DFT results

We ran DFT-LDA on Sn2GeSi in Pmm2 (remark: doubtful) and found that its DOS near E$_F$ (about ±0.2 eV) is 0.064 states/eV per atom.

We ran DFT (PBE) on BaLaCu$_2$O$_6$ in P4/mmm (remark: doubtful) and found that its DOS near E$_F$ (about ±0.2 eV) is 0.351 states/eV per atom.

When SnMoTe4 in P3m1 is calculated with DFT (r2SCAN), the DOS near E$_F$ (about ±0.2 eV) is 0.565 states/eV per atom.

We ran r2SCAN+D3(BJ) on a sheet of La2CNIBr and found that its DOS near E$_F$ (about ±0.2 eV) is 0.222 states/eV per atom.